InAuY$_2$ (Fm-3m, No. 225) by r²SCAN → wavelength of the reflectance dip 610 nm, dip reflectance 44 %
AlZn$_2$Te$_4$ (P-42m, No. 111) by r2SCAN+rVV10 → wavelength of the reflectance dip 750 nm, dip reflectance 8 %
Zn$_{16}$PdHf$_2$ (R3m, No. 160) by r²SCAN → wavelength of the reflectance dip 490 nm, dip reflectance 52 %
Co$_4$TaHf (F-43m, No. 216) by r²SCAN → wavelength of the reflectance dip 520 nm, dip reflectance 57 %
Ag$_3$BaS$_3$ (P6$_3$/m, No. 176) by r2SCAN+rVV10 → wavelength of the reflectance dip 650 nm, dip reflectance 7 %
PtNiBa$_2$N (P4/mmm, No. 123) by r²SCAN → wavelength of the reflectance dip 470 nm, dip reflectance 41 %
YIr2Si4 (Pnma) by r²SCAN → wavelength of the reflectance dip 740 nm, dip reflectance 39 %
PtLaH$_5$ (C2/c, No. 15) by r²SCAN → wavelength of the reflectance dip 410 nm, dip reflectance 20 %
MgCa$_2$Ge$_2$ (P4/mbm, No. 127) by r²SCAN → wavelength of the reflectance dip 610 nm, dip reflectance 33 %
PtRh$_4$ (Immm, No. 71) by r²SCAN → wavelength of the reflectance dip 400 nm, dip reflectance 74 %
AlCu$_3$Ba$_4$ (Pmm2, No. 25) by r²SCAN → wavelength of the reflectance dip 420 nm, dip reflectance 41 %
quadruple perovskite Ru$_4$Cu$_3$SrO$_{12}$ by r²SCAN → wavelength of the reflectance dip 440 nm, dip reflectance 24 %